DFT results

When an O vacancy with added H near the interface of amorphous Al2O3 on β-Ga2O3(-201) (1.1 Å into the β-Ga2O3 from interface 1) is calculated with TASK (remark: one site in one model; shallow levels aren't counted; the passivant doesn't stay bonded at the defect; its depth differs with its charge), the stable charge with the Fermi level at the VBM of β-Ga2O3 is 3 e and the stable charge with the Fermi level at the CBM of β-Ga2O3 is 1 e.